DFT results

compound	symmetry	theory	net spin moment [μB/atom]
CaMoO3	Pnma	r2SCAN	0.00
α-VO5S	-	r2SCAN+U+rVV10	0.14